Crystal; Symmetry; Method; Energy of mixing from SnHg3Se4 and SnCd3Se4 in the I-42m structure [meV/atom]
SnCdHg2Se4; I-42m; GGA-PBEsol; 2.413